{"formula": "monoclinic HfO2", "sg": "P21/c", "case": "C on O's site next to Nb on Hf's site, charge -2, spin 1/2, on the O site with 4 Hf at a mean 2.20 Å, about C1 symmetry, nucleus: Hf with 6 O at 2.06 to 2.27 Å and 1 C at 2.20 Å, 3.43 Å from the atom with the most spin", "xc": "PBEsol on HSE06 geometries", "remark": "hardly checked against measurements for such a metal; the isotropic part lacks core polarization", "isotropic hyperfine coupling constant of ¹⁷⁷Hf [MHz]": 10.8, "¹⁷⁷Hf anisotropic hyperfine parameter b (A∥ = a + 2b) [MHz]": -0.77}